Simulation summary

* GeBi$_{6}$Te$_{10}$ (#166): rev-vdW-DF2 hole mass (harmonic mean over directions) 0.092 m_e
* LuAl$_{2}$GaN$_{4}$ (#65): DFT-r2SCAN volume 10.0 Å³/atom